- Hf(NMe2)4 adsorbed on Ge(100)-(2×1), with one H on each dimer atom, molecular adsorbate, areal density 0.78 nm⁻²: r2SCAN+rVV10 net charge of the adsorbed species by Bader partitioning 0.00 e, ΔE_vac on adsorption -0.24 eV
- Al(CH₃)₃I on Al-terminated θ-CuAl₂(001): rev-vdW-DF2 (remark: some starts fell apart, so it may be short-lived) net charge of the adsorbed species by Bader analysis -0.82 e, ΔΦ (after minus before adsorption) at one adsorbate per 1.46 nm² 0.32 eV, highest harmonic wavenumber of the adsorbate 3072 cm^-1